Simulation summary

[rev-vdW-DF2] MoO6W in P21/m, +2% biaxial strain parallel to (001): m_h* (harmonic average over directions) = 1.874 m_0, energy relative to the unstrained structure = 8.517 meV/atom, average in-plane stress (tensile positive) = 5.261 GPa
[LDA] Al4As3P in Amm2: m_h* (harmonic average over directions) = 0.249 m_0
[PBE+D3(BJ)] Mo3S8W in Imm2, +3.6% [100]/[001] shear strain: m_h* (harmonic average over directions) = 0.706 m_0, energy relative to the unstrained structure = 6.387 meV/atom, tangential stress = 3.275 GPa
[GGA-PBE] Cd4SSeTe2 in Pm, at 0.5 GPa (remark: doubtful): m_h* (harmonic average over directions) = 0.458 m_0
[GGA-PBEsol] BrGe2IP2Sn2, two-dimensional crystal: m_h* (harmonic average over directions) = 0.501 m_0
[r2SCAN+D3(BJ)] CsTlIF2 in Imm2: m_h* (harmonic average over directions) = 0.821 m_0
[SCAN] Al2MgO6Sn in R32, pressurized to 8 GPa: m_h* (harmonic average over directions) = 0.748 m_0
[r2SCAN+rVV10] ZrOS in P213: m_h* (harmonic average over directions) = 0.645 m_0
[r2SCAN+rVV10] O4Sn3Zn in P4mm, pressurized to 3 GPa: m_h* (harmonic average over directions) = 0.991 m_0
[r2SCAN+D3(BJ)] Ga3In3S2Se4 in Cm: m_h* (harmonic average over directions) = 0.342 m_0
[GGA-PBEsol] SnO2 in C2221 (remark: doubtful): m_h* (harmonic average over directions) = 6.484 m_0
[GGA-PBE] BaCaO6Zr2 in P4/mmm, pressurized to 6 GPa (remark: doubtful): m_h* (harmonic average over directions) = 1.246 m_0
[GGA-PBEsol] MgO3Pb in R3c (remark: doubtful): m_h* (harmonic average over directions) = 1.861 m_0
[GGA-PBEsol] GaN3Y2 in P3m1: m_h* (harmonic average over directions) = 2.271 m_0
[RPBE] Li7VO6 in R3: m_h* (harmonic average over directions) = 1.109 m_0
[LDA] CaSnZr2O6 in Pmm2: m_h* (harmonic average over directions) = 1.396 m_0
[GGA-PBE] N3Na3W in Cc, +0.5% biaxial strain parallel to (010) (remark: doubtful): m_h* (harmonic average over directions) = 3.300 m_0
[GLLB-SC] Cu2InO4Sc in C2/m, uniaxially strained by -0.75% along [001] (remark: doubtful): m_h* (harmonic average over directions) = 3.329 m_0
[LDA] CdZn3Te4 in P3m1, -2.4% biaxial strain in the (0001) plane: m_h* (harmonic average over directions) = 0.218 m_0
[GGA-PBE] LaLiMo2O8 in I-4, pressurized to 8 GPa (remark: doubtful): m_h* (harmonic average over directions) = 1.957 m_0
[r2SCAN+rVV10] MoSe8W3 in P-6m2, at the lattice parameters of W3MoS8: m_h* (harmonic average over directions) = 0.854 m_0, G_VRH = 70.67 GPa, aggregate Young's modulus Y (VRH) = 174.8 GPa, C11 = 287.1 GPa, C12 = 67.44 GPa
[r²SCAN] AlGaAsP in Pmm2, -1.2% biaxial strain in the (010) plane: m_h* (harmonic average over directions) = 0.250 m_0, energy relative to the unstrained structure = 3.458 meV/atom, average in-plane stress (tensile positive) = -2.175 GPa
[GGA-PBE] Sr2HfTiO6 in Pmm2 (remark: doubtful): m_h* (harmonic average over directions) = 1.252 m_0
[r²SCAN] CdHg4S6Zn in Cm: m_h* (harmonic average over directions) = 0.159 m_0
[rSCAN] O8ScSi2Ta in I-4m2, +0.75% biaxial strain parallel to (110): m_h* (harmonic average over directions) = 2.459 m_0
[r²SCAN] In4TeSeS2, sheet: m_h* (harmonic average over directions) = 0.290 m_0
[GGA-PBE] MnS5Zn4 in P3m1, -2.4% biaxial strain parallel to (11-20) (remark: doubtful: the gap is so narrow that the bands may be inverted): m_h* (harmonic average over directions) = 0.676 m_0
[r²SCAN] AgI2Rb in P-3m1, at the lattice parameters of RbAgBr2: m_h* (harmonic average over directions) = 0.666 m_0
[r2SCAN+D3(BJ)] alpha-Bi2O5Se in Aem2, -4.5% biaxial strain parallel to (100): m_h* (harmonic average over directions) = 2.358 m_0, average in-plane stress (tensile positive) = -5.196 GPa
[vdW-DF] MoS4W in P-6m2, -2.4% biaxial strain parallel to (0001): m_h* (harmonic average over directions) = 0.978 m_0, energy relative to the unstrained structure = 18.73 meV/atom, average in-plane stress (tensile positive) = -6.553 GPa
[vdW-DF-cx] Mg2Zn3SeTe4 in R3m: m_h* (harmonic average over directions) = 0.304 m_0
[r²SCAN] Al2As5B3 in R3m: m_h* (harmonic average over directions) = 0.307 m_0